DFT results

| compound | space group | case | theory | remark | heat of formation [eV atom⁻¹] |
|---|---|---|---|---|---|
| Sb2Ga3As5 | Imm2, orthorhombic | - | SG4 | - | -0.05 |
| W4N3 | Cmmm, orthorhombic | - | PET-MAD-S 1.6 (machine-learned potential) | - | -0.20 |
| Cd2Ti2SnO8 | C2/m, monoclinic | - | PBEsol | - | -2.17 |
| Y2Pd4In3 | P-3m1, trigonal | - | r2SCAN | - | -0.77 |
| Ti3Nb3Ge2Si | P-62m, hexagonal | - | PBEsol | - | -0.66 |
| Sc5Pt4Ga | P4/mmm, tetragonal | - | MS-B86bl | - | -1.13 |
| SrInGaO4 | Imma | - | HSE06 | - | -2.06 |
| C6H4Te4 | P21/c, monoclinic | - | rVV10 | - | 0.43 |
| MnPb2 | I4/mcm, tetragonal | - | MACE-MPA-0 (machine-learned potential) | not the ground state | 0.21 |
| Cu4Ni | I4/mmm | - | PBEsol | - | 0.01 |
| Ta4RhFe3 | P4/mmm, tetragonal | - | HSE06 | - | -0.08 |
| Au2CdGeS3Te | Cm | - | r2SCAN | - | -0.24 |
| RuIr6Ni | P4/mmm, tetragonal | - | HSE06 | - | 0.03 |
| In3Al2PSb4 | C2, monoclinic | - | r2SCAN | - | -0.29 |
| Zr4Co4AlGa | C2/m, monoclinic | - | r2SCAN | - | -0.41 |
| Pd3CoPtNi7 | Pmm2, orthorhombic | - | PET-OMat-S (machine-learned potential) | - | 0.02 |
| Na2BePbP2 | P3m1 | - | SevenNet-l3i5 (machine-learned potential) | - | -0.28 |
| TaRu4Al3 | P4/mmm, tetragonal | - | PBEsol | - | -0.69 |
| Pt2Ni3Al5 | P4/mmm, tetragonal | - | RPA@r2SCAN | - | -0.74 |
| PbAg2SnS4 | I222, orthorhombic | started as I222 (form 1) | PBEsol | - | -0.29 |
| Au2Ga | P63/mmc, hexagonal | - | r2SCAN | - | -0.05 |
| Pt2Ni | P-3m1, trigonal | - | SOGGA11 | - | -0.10 |
| Cu7Sn3 | C2/m, monoclinic | - | HSE06 | doubtful: it includes the strain energy of another functional's geometry | 0.05 |
| Ca2VO4 | Pbam, orthorhombic | spins ferromagnetic | LDA | doubtful: it includes the strain energy of another functional's geometry | -3.11 |
| ScIn2S4 | Imma, orthorhombic | - | MACE-MPA-0 (machine-learned potential) | - | -0.98 |
| ZrRh8 | I4/mmm, tetragonal | - | LDA | doubtful: it includes the strain energy of another functional's geometry | -0.23 |
| NiNb2S4Se2 | C2/m | - | HSE06+D3(BJ) | doubtful: it includes the strain energy of another functional's geometry | -0.97 |
| Ta3Mo4 | I4/mmm, tetragonal | - | HSE06 | - | -0.22 |
| Sc6N | P-31m, trigonal | - | LDA | doubtful: it includes the strain energy of another functional's geometry | -0.63 |
| Na2ZnSiTe4 | I-4 | - | PET-OMat-S (machine-learned potential) | - | -0.51 |
| ZnAt2 | I-42d, tetragonal | - | r2SCAN | - | -0.79 |
| ordered In0.5Ga0.5As | P3m1, trigonal | - | rSCAN | doubtful: it includes the strain energy of another functional's geometry | -0.38 |